DFT results

At the DFT-PBEsol level, zinc-blende GaN(110) surface (F-43m, No. 216) (11.2 Å film) shows a computed band-gap energy of 1.5 eV. Measurements on bulk GaN (zincblende, F-43m) find a band gap of 3.3 eV (0 K). At the DFT (LDA) level, a 2D form of CuSe (Pmmn, No. 59) (4 layers) shows a computed band-gap energy of 0.0 eV. At the DFT (LDA) level, the (010) surface of TiTaAl4 (Amm2) (7.7 Å film) shows a computed band-gap energy of 0.0 eV. At the DFT (LDA) level, the (010) surface of α-PbF2 (Pnma) (7.7 Å film) shows a computed band-gap energy of 4.3 eV. Experiment gives bulk PbF2 (phase not stated) a band gap of 5.8 eV (300 K).